Computed values

Formula; Symmetry; System; Theory; Result
SbGaSeTe2; R3m; at 2 GPa; r2SCAN+D3(BJ); "a-axis length 4.012 Å; unit-cell parameter c 28.62 Å; calculated density 6.566 g cm⁻³; mean NN distance 2.813 Å; minimum distance from Sb to its nearest neighbors 2.924 Å; maximum first-shell bond length around antimony 2.949 Å"
MnSnS3; P21/m; spins ferromagnetic; optB88-vdW; "near-Fermi-level density of states (DOS, window half-width ≈ 0.2 eV) 0.345 states/eV per atom; spin polarisation of the electronic states near the Fermi level -17.29 %; largest on-site spin moment 3.877 μB"